Within r²SCAN+rVV10, the TaOsSe₄ bilayer is found to have a normal traction–separation stiffness of 58.0 GPa/nm, an interlayer shear stiffness of 19.6 GPa/nm and a van der Waals gap (nucleus to nucleus) of 2.699 Å.
Within r²SCAN+rVV10 with HSE06 band edges, the Zn(0001)/cubic LaAlO₃(110) contact (remark: this method failed a lab check: a barrier's change between two metals on one substrate) is found to have an electron Schottky barrier of 0.89 eV and a hole Schottky barrier of 3.98 eV.
In0.125Al0.875As/AlAs on GaAs(001) was studied in HSE06 + SOC, where its conduction-band offset (AlAs minus In₀.₁₂₅Al₀.₈₇₅As) equals -0.037 eV, its valence-band offset (In₀.₁₂₅Al₀.₈₇₅As minus AlAs) equals 0.139 eV, its calculated band gap of In₀.₁₂₅Al₀.₈₇₅As equals 1.869 eV and its calculated band gap of AlAs equals 1.971 eV.
the W₂C(101)/AgAlTe₂(101) interface was studied in r²SCAN+rVV10, where its shortest distance across the interface equals 2.08 Å and its interfacial dipole equals -0.53 eV.